Computed values

formula	functional	energy relative to the starting structure [eV]
Si: the Si(001) surface with 3 Ge added, structure cdd7ed	PBEsol	0.96